Task: estimate the RPBE result for B_i in body-centered cubic Ta (in the lowest form on its migration path) (remark: the same calculation in PBEsol missed its lab check).
Answer: relaxation volume 10.3 Å³